Task: estimate the r2SCAN result for AlGaSe5 [I-4] (at 0.5 GPa) (remark: without LO-TO splitting).
Answer: top zone-centre optical mode 385 cm^-1

Task: estimate the HSE06 result for ordered InAs0.25P0.75 [Pm-3m] (+2% strain along the [110] axis, no transverse cell relaxation) (remark: without LO-TO splitting).
Answer: top zone-centre optical mode 258 cm^-1

Q: What does PBEsol give for AlGa2Ir3 [P4/mmm] ((001) biaxial strain, ε∥ = +1.5%, ε⊥ = 0) (remark: without LO-TO splitting)?
A: The top zone-centre optical mode is 351 cm^-1.

Task: estimate the rVV10 result for ordered Hf3Te0.5Se1.5 [Amm2] (keeping the Ti6TeSe3 lattice) (remark: without LO-TO splitting).
Answer: top zone-centre optical mode 249 cm^-1